First-principles data

zinc-blende boron monophosphide, substitutional Na impurity at the B site, with the pure elements as reservoirs by hybrid DFT (HSE06) (remark: not checked against measurements) → formation energy in the +2 charge state with the Fermi level at the valence band maximum 6.20 eV, formation energy in the +1 charge state with the Fermi level at the valence band maximum 6.25 eV, formation energy in the -1 charge state with the Fermi level at the valence band maximum 8.14 eV, formation energy in the -2 charge state with the Fermi level at the valence band maximum 9.91 eV
Ge (germanium), substitutional W impurity, in the growth that favours it most, with chemical potentials relative to the elements of 0 eV for W and 0 eV for Ge by r2SCAN with HSE06 band edges (remark: an unsure finite-size correction; not checked against measurements) → formation energy in the 0 charge state with the Fermi level at the valence band maximum 3.43 eV, formation energy in the -1 charge state with the Fermi level at the valence band maximum 4.09 eV, formation energy ΔEf with the Fermi level at the center of the bandgap 3.43 eV
orthorhombic tritantalum pentanitride, substitutional Cr impurity at the Ta site, on the 8f site with 6 N neighbours at a mean 2.09 Å, with chemical potentials relative to the elements of -0.73 eV for Cr and -1.68 eV for Ta by r2SCAN with HSE06 band edges (remark: not checked against measurements) → formation energy in the +1 charge state with the Fermi level at the valence band maximum 2.02 eV, formation energy in the 0 charge state with the Fermi level at the valence band maximum 2.79 eV, formation energy in the -1 charge state with the Fermi level at the valence band maximum 3.78 eV, formation energy in the -2 charge state with the Fermi level at the valence band maximum 5.07 eV, formation energy ΔEf with the Fermi level at the center of the bandgap 2.64 eV
α-quartz germanium oxide, substitutional B impurity at the Ge site, in the growth that favours it most, with chemical potentials relative to the elements of -4.7 eV for B and -3.08 eV for Ge by r2SCAN with HSE06 band edges + a polaron self-interaction correction (remark: not checked against measurements) → formation energy in the 0 charge state with the Fermi level at the valence band maximum 2.08 eV
3C-SiC (space group F-43m), interstitial Co, in the growth that favours it most, with chemical potentials relative to the elements of -0.4 eV for Co by r2SCAN with HSE06 band edges (remark: a lower state may be missing; not checked against measurements) → formation energy in the +2 charge state with the Fermi level at the valence band maximum 3.25 eV, formation energy in the +1 charge state with the Fermi level at the valence band maximum 3.61 eV, formation energy in the 0 charge state with the Fermi level at the valence band maximum 5.02 eV, formation energy in the -1 charge state with the Fermi level at the valence band maximum 6.81 eV, formation energy ΔEf with the Fermi level at the center of the bandgap 4.73 eV
α-trisilicon tetranitride, substitutional Er impurity at the Si site, on the 6c site with 4 N neighbours at a mean 1.74 Å, in the growth that favours it most, with chemical potentials relative to the elements of -3.09 eV for Er and -1.6 eV for Si by r2SCAN with HSE06 band edges (remark: not converged with the cell's size; the guest's 4f shell is frozen; not checked against measurements) → formation energy in the +1 charge state with the Fermi level at the valence band maximum 2.87 eV, formation energy in the 0 charge state with the Fermi level at the valence band maximum 4.34 eV, formation energy in the -1 charge state with the Fermi level at the valence band maximum 5.85 eV, formation energy ΔEf with the Fermi level at the center of the bandgap 2.79 eV
monoclinic ordered In0.125Al0.875N (space group Cm, No. 8), substitutional La impurity at the Al site, an ordered alloy, on the 2a site with 4 N neighbours at a mean 1.91 Å, with chemical potentials relative to the elements of -2.89 eV for La and -3.06 eV for Al by r2SCAN with HSE06 band edges (remark: not converged with the cell's size; not checked against measurements) → formation energy in the +1 charge state with the Fermi level at the valence band maximum 1.62 eV, formation energy in the 0 charge state with the Fermi level at the valence band maximum 2.28 eV, formation energy in the -1 charge state with the Fermi level at the valence band maximum 7.50 eV, formation energy ΔEf with the Fermi level at the center of the bandgap 2.28 eV
wurtzite AlN (space group P63mc), Au on Al's site, in the growth that favours it most, with chemical potentials relative to the elements of 0 eV for Au and -2.23 eV for Al by r2SCAN with HSE06 band edges (remark: not checked against measurements) → formation energy in the +2 charge state with the Fermi level at the valence band maximum 4.70 eV, formation energy in the +1 charge state with the Fermi level at the valence band maximum 5.00 eV, formation energy in the 0 charge state with the Fermi level at the valence band maximum 6.42 eV, formation energy in the -1 charge state with the Fermi level at the valence band maximum 8.62 eV, formation energy in the -2 charge state with the Fermi level at the valence band maximum 11.59 eV, formation energy ΔEf with the Fermi level at the center of the bandgap 5.82 eV
cubic C (carbon) (space group Fd-3m, No. 227), Co interstitial, in the growth that favours it most, with chemical potentials relative to the elements of 0 eV for Co by r2SCAN with HSE06 band edges (remark: a lower state may be missing; not checked against measurements) → formation energy in the +1 charge state with the Fermi level at the valence band maximum 13.21 eV, formation energy in the 0 charge state with the Fermi level at the valence band maximum 14.92 eV, formation energy in the -1 charge state with the Fermi level at the valence band maximum 17.98 eV, formation energy ΔEf with the Fermi level at the center of the bandgap 14.92 eV
α-gallia (space group R-3c, No. 167), N interstitial, in the growth that favours it most, with chemical potentials relative to the elements of -1.03 eV for N by r2SCAN with HSE06 band edges (remark: a lower state may be missing; an unsure finite-size correction; not checked against measurements) → formation energy in the +5 charge state with the Fermi level at the valence band maximum -2.44 eV, formation energy in the +4 charge state with the Fermi level at the valence band maximum -1.10 eV, formation energy in the +3 charge state with the Fermi level at the valence band maximum 0.10 eV
AlSb (aluminium antimonide), substitutional La impurity at the Al site, in the growth that favours it most, with chemical potentials relative to the elements of -2.54 eV for La and 0 eV for Al by r2SCAN+rVV10 with HSE06 band edges (remark: not checked against measurements) → formation energy in the +1 charge state with the Fermi level at the valence band maximum 2.54 eV, formation energy in the 0 charge state with the Fermi level at the valence band maximum 2.59 eV, formation energy in the -1 charge state with the Fermi level at the valence band maximum 4.47 eV, formation energy in the -2 charge state with the Fermi level at the valence band maximum 6.59 eV, formation energy ΔEf with the Fermi level at the center of the bandgap 2.59 eV
h-boron nitride, substitutional Mg impurity at the B site, in the growth that favours it most, with chemical potentials relative to the elements of -0.91 eV for Mg and -1.77 eV for B by r2SCAN+rVV10 with HSE06 band edges (remark: not converged with the cell's size; not checked against measurements) → formation energy in the +1 charge state with the Fermi level at the valence band maximum 3.51 eV, formation energy in the 0 charge state with the Fermi level at the valence band maximum 4.75 eV, formation energy in the -1 charge state with the Fermi level at the valence band maximum 6.99 eV, formation energy in the -2 charge state with the Fermi level at the valence band maximum 12.99 eV, formation energy ΔEf with the Fermi level at the center of the bandgap 4.23 eV